Compound & Symmetry & Method & Result \\
\hline
LaAgIn3 & C2/m & r2SCAN meta-GGA & interband ε2 at 0.5 eV 72; interband ε2 at 0.75 eV 59; interband ε2 at 1 eV 53; interband ε2 at 1.25 eV 42; interband ε2 at 1.5 eV 34; interband ε2 at 2 eV 27 \\
Y2Rh12Si7 & P-3 & r2SCAN meta-GGA & interband ε2 at 0.5 eV 53; interband ε2 at 0.75 eV 50; interband ε2 at 1 eV 49; interband ε2 at 1.25 eV 38; interband ε2 at 1.5 eV 33; interband ε2 at 2 eV 23 \\
D022 tantalum trialuminide & - & r2SCAN meta-GGA & interband ε2 at 0.5 eV 6.7; interband ε2 at 0.75 eV 11; interband ε2 at 1 eV 12; interband ε2 at 1.25 eV 14; interband ε2 at 1.5 eV 15; interband ε2 at 2 eV 31 \\
Ti4MoPd & P4/mmm & r2SCAN meta-GGA & interband ε2 at 0.5 eV 96; interband ε2 at 0.75 eV 67; interband ε2 at 1 eV 47; interband ε2 at 1.25 eV 40; interband ε2 at 1.5 eV 34; interband ε2 at 2 eV 27 \\
Nb3Rh2Ir & P4/mmm & r2SCAN meta-GGA & interband ε2 at 3 eV 22; interband ε2 at 5 eV 15 \\
Mg5Pd10Si16 & F-43m & r2SCAN meta-GGA & interband ε2 at 3 eV 18; interband ε2 at 5 eV 9.7 \\
Ca2Zn3GaAl4 & P-4m2 & r2SCAN meta-GGA & interband ε2 at 3 eV 23; interband ε2 at 5 eV 5.1 \\
Ti2FeAu & P4/mmm & r2SCAN meta-GGA & interband ε2 at 3 eV 16; interband ε2 at 5 eV 8.4 \\
LaPt2ZnGa2 & P-3m1 & r2SCAN meta-GGA & interband ε2 at 0.5 eV 70; interband ε2 at 0.75 eV 34; interband ε2 at 1 eV 19; interband ε2 at 1.25 eV 17; interband ε2 at 1.5 eV 15; interband ε2 at 2 eV 14 \\
ScZr2Ru3 & P4/mmm & r2SCAN meta-GGA & interband ε2 at 0.5 eV 29; interband ε2 at 0.75 eV 18; interband ε2 at 1 eV 10; interband ε2 at 1.25 eV 18; interband ε2 at 1.5 eV 25; interband ε2 at 2 eV 21 \\
Ta6Mo5Zn & Immm & r2SCAN meta-GGA & interband ε2 at 0.5 eV 98; interband ε2 at 0.75 eV 74; interband ε2 at 1 eV 52; interband ε2 at 1.25 eV 41; interband ε2 at 1.5 eV 34; interband ε2 at 2 eV 27 \\
IrZn3 & P6_3/mmc & r2SCAN meta-GGA & interband ε2 at 0.5 eV 93; interband ε2 at 0.75 eV 45; interband ε2 at 1 eV 27; interband ε2 at 1.25 eV 28; interband ε2 at 1.5 eV 19; interband ε2 at 2 eV 13 \\
Y3Pd4In4 & Immm & r2SCAN meta-GGA & interband ε2 at 3 eV 10; interband ε2 at 5 eV 5.5 \\
AgMn4S8 & F-43m & r2SCAN meta-GGA & interband ε2 at 0.5 eV 5.7; interband ε2 at 0.75 eV 8.9; interband ε2 at 1 eV 14; interband ε2 at 1.25 eV 12; interband ε2 at 1.5 eV 14; interband ε2 at 2 eV 9.9 \\
Sc4Pt2Al & R-3m & r2SCAN meta-GGA & interband ε2 at 3 eV 12; interband ε2 at 5 eV 9.3 \\
VMo14Cr & P4/mmm & r2SCAN meta-GGA & interband ε2 at 0.5 eV 35; interband ε2 at 0.75 eV 24; interband ε2 at 1 eV 24; interband ε2 at 1.25 eV 26; interband ε2 at 1.5 eV 32; interband ε2 at 2 eV 31 \\